Calculated properties

Compound & Symmetry & System & Functional & Remark & Result \\
\hline
Ti$_{3}$TaGa$_{2}$C$_{2}$ & #156 & - & PET-MAD-S 1.6 (machine-learned potential) & - & G$_{VRH}$ 108.7 GPa; Young's modulus (Voigt–Reuss–Hill average) 259.6 GPa; elastic stiffness c11 269.9 GPa; elastic stiffness c12 65.61 GPa; elastic stiffness c13 78.70 GPa; elastic stiffness c33 290.2 GPa \\
BeMgCd$_{2}$Te$_{2}$Se$_{2}$ & #35 & - & MACE-MPA-0 (machine-learned potential) & - & G$_{VRH}$ 17.23 GPa; Young's modulus (Voigt–Reuss–Hill average) 45.73 GPa; ω$_{max}$(Γ) of the simulation cell 426.3 cm^-1; E$_{mix}$ (ref. BeMgCd$_{2}$Te$_{4}$ and BeMgCd$_{2}$Se$_{4}$, both P-42m) 20.58 meV atom⁻¹; Poisson's ratio (Voigt–Reuss–Hill average) 0.327; longitudinal wave speed c$_{L}$ in a polycrystal 3.719 km/s \\
Ca$_{6}$Se$_{3}$S$_{2}$ & #12 & - & MACE-MPA-0+D3(BJ) (machine-learned potential) & - & G$_{VRH}$ 30.98 GPa; Young's modulus (Voigt–Reuss–Hill average) 75.94 GPa; ω$_{max}$(Γ) of the simulation cell 228.6 cm^-1; E$_{mix}$ (ref. Ca$_{6}$S$_{5}$ and Ca$_{6}$Se$_{5}$, both C2/m) 14.29 meV atom⁻¹; Poisson's ratio (Voigt–Reuss–Hill average) 0.226; longitudinal wave speed c$_{L}$ in a polycrystal 5.273 km/s \\
zinc metatitanate & #36 & - & SevenNet-0+D3(BJ) (machine-learned potential) & - & G$_{VRH}$ 49.75 GPa; Young's modulus (Voigt–Reuss–Hill average) 134.3 GPa; Poisson's ratio (Voigt–Reuss–Hill average) 0.350; longitudinal wave speed c$_{L}$ in a polycrystal 6.550 km/s; polycrystalline transverse sound velocity 3.148 km/s; Debye temperature (elastic) 478.7 K \\
Mg2AlSi & Amm2 & - & PET-OMat-S (machine-learned potential) & - & G$_{VRH}$ 25.09 GPa; Young's modulus (Voigt–Reuss–Hill average) 65.12 GPa; Poisson's ratio (Voigt–Reuss–Hill average) 0.298; longitudinal wave speed c$_{L}$ in a polycrystal 6.377 km/s; polycrystalline transverse sound velocity 3.422 km/s; Debye temperature (elastic) 418.5 K \\
K$_{2}$BaSrI$_{6}$ & #12 & - & PET-OMat-S (machine-learned potential) & - & G$_{VRH}$ 4.34 GPa; Young's modulus (Voigt–Reuss–Hill average) 11.50 GPa; ω$_{max}$(Γ) of the simulation cell 122.0 cm^-1; E$_{mix}$ (ref. KSrI$_{3}$ and KBaI$_{3}$, both Cmcm) 0.090 meV atom⁻¹; Poisson's ratio (Voigt–Reuss–Hill average) 0.325; longitudinal wave speed c$_{L}$ in a polycrystal 2.134 km/s \\
In3GaAlN5 & R3m & - & PET-OMAD-S (machine-learned potential) & - & G$_{VRH}$ 63.66 GPa; Young's modulus (Voigt–Reuss–Hill average) 167.1 GPa; elastic stiffness c11 242.8 GPa; elastic stiffness c12 100.0 GPa; elastic stiffness c13 86.72 GPa; elastic stiffness c33 310.0 GPa \\
Lu4C2SSe & P-6m2 & - & PET-OMAD-S (machine-learned potential) & - & G$_{VRH}$ 68.61 GPa; Young's modulus (Voigt–Reuss–Hill average) 167.6 GPa; elastic stiffness c11 178.8 GPa; elastic stiffness c12 38.49 GPa; elastic stiffness c13 69.73 GPa; elastic stiffness c33 195.5 GPa \\
Ag$_{4}$LiI$_{5}$ & #166 & - & GGA-PBEsol & - & G$_{VRH}$ 13.76 GPa; Young's modulus (Voigt–Reuss–Hill average) 36.98 GPa; elastic stiffness c11 57.14 GPa; elastic stiffness c12 29.30 GPa; elastic stiffness c13 31.80 GPa \\
Sn$_{3}$Pb$_{2}$Si$_{3}$ & #38 & - & MACE-MPA-0 (machine-learned potential) & - & G$_{VRH}$ 9.09 GPa; Young's modulus (Voigt–Reuss–Hill average) 25.25 GPa; ω$_{max}$(Γ) of the simulation cell 307.9 cm^-1; Poisson's ratio (Voigt–Reuss–Hill average) 0.390; longitudinal wave speed c$_{L}$ in a polycrystal 2.952 km/s; polycrystalline transverse sound velocity 1.255 km/s \\
CsSbTeO$_{6}$ & #149 & - & MACE-MPA-0 (machine-learned potential) & - & G$_{VRH}$ 20.90 GPa; Young's modulus (Voigt–Reuss–Hill average) 54.21 GPa; elastic stiffness c11 138.8 GPa; elastic stiffness c12 61.31 GPa; elastic stiffness c13 12.89 GPa; elastic stiffness c33 41.16 GPa \\
In$_{2}$SnS & #166 & - & PET-MAD-S 1.6 (machine-learned potential) & - & G$_{VRH}$ 9.86 GPa; Young's modulus (Voigt–Reuss–Hill average) 27.56 GPa; elastic stiffness c11 62.44 GPa; elastic stiffness c12 35.57 GPa; elastic stiffness c13 41.78 GPa; elastic stiffness c33 45.11 GPa \\
Ag2AlGaO4 & P-3m1 & 1 + 1 superlattice & GGA-PBEsol & - & G$_{VRH}$ 55.73 GPa; Young's modulus (Voigt–Reuss–Hill average) 150.1 GPa; ω$_{max}$(Γ) of the simulation cell 722.1 cm^-1; Poisson's ratio (Voigt–Reuss–Hill average) 0.347 \\
Ga$_{5}$AlPSb$_{5}$ & #156 & - & GGA-PBEsol & - & G$_{VRH}$ 31.09 GPa; Young's modulus (Voigt–Reuss–Hill average) 78.46 GPa; elastic stiffness c11 98.90 GPa; elastic stiffness c12 37.51 GPa; elastic stiffness c13 24.97 GPa; elastic stiffness c33 121.5 GPa \\
TiMo$_{2}$S$_{5}$Se & #156 & - & GFN1-xTB (tight binding) & doubtful: it relaxed to a cell whose proportions differ from the given one's by over 8% & G$_{VRH}$ 22.09 GPa; Young's modulus (Voigt–Reuss–Hill average) 58.15 GPa; elastic stiffness c11 140.6 GPa; elastic stiffness c12 44.91 GPa; elastic stiffness c13 14.09 GPa \\
CaZnSi2N4 & I-4 & - & GGA-PBEsol & - & G$_{VRH}$ 74.20 GPa; Young's modulus (Voigt–Reuss–Hill average) 193.0 GPa; elastic stiffness c11 314.9 GPa; elastic stiffness c12 100.5 GPa; elastic stiffness c13 143.3 GPa \\